DFT results

| Crystal | Space group | Method | Remark | Magnetic moment [μ_B/atom] |
|---|---|---|---|---|
| orthorhombic Sr10Ce2Cu3O6N6 | Immm | r²SCAN | the magnetic order is undecided | 0.04 |
| trigonal NaLaSi4 | P-3m1 | r²SCAN | - | 0.00 |
| triclinic KMo5Se2S8 | P-1 | revTPSS | - | 0.00 |
| rhombohedral Sm3AsS3 | R3c | r2SCAN+rVV10 | 4f moments left out | 0.00 |
| monoclinic MgHg2ZnGa6As6Se4 | Pm | r2SCAN+rVV10 | - | 0.00 |
| monoclinic Ag8AuSc7(SeO4)16 | C2/m | r²SCAN | - | 0.00 |
| Mn15Si17O48 | P1 | r2SCAN+U | the magnetic order is undecided | 0.06 |
| rhombohedral TaHO2 | R3m | r2SCAN+rVV10 | - | 0.00 |
| triclinic CaAg16In15Se16S15At | P1 | HSEsol | - | 0.00 |
| orthorhombic Ta2NiPt3 | Pmm2 | r²SCAN | - | 0.00 |
| orthorhombic Pb5ZrTi4O15 | Cmm2 | r²SCAN | - | 0.00 |
| orthorhombic Ag2SO4 | - | HSE | - | 0.00 |
| trigonal Ba2La4O3N3 | P-3m1 | r2SCAN+rVV10 | - | 0.00 |
| orthorhombic CoNi3Ge4 | Pmn2_1 | r²SCAN | - | 0.00 |
| orthorhombic NaLiCdTe2 | Cmc2_1 | r2SCAN+rVV10 | - | 0.00 |
| monoclinic Bi4V2O11 | P2_1/c | r²SCAN | - | 0.00 |